[PBE] strontium zirconium oxide Sr3Zr2O7 (No. 139): D_calc = 5.062 g/cm3, mean nearest-neighbour (NN) spacing = 2.212 Å, unit-cell edge length a = 4.166 Å, c-axis lattice parameter = 21.06 Å, mean bond length between the Zr site and its 6 nearest neighbours = 2.089 Å
[PBEsol] CsCl-type InPd: D_calc = 10.72 g/cm3, mean nearest-neighbour (NN) spacing = 2.813 Å, unit-cell edge length a = 3.248 Å, mean bond length between the In site and its 8 nearest neighbours = 2.813 Å [observed: a = 3.22 Å (CsCl type)]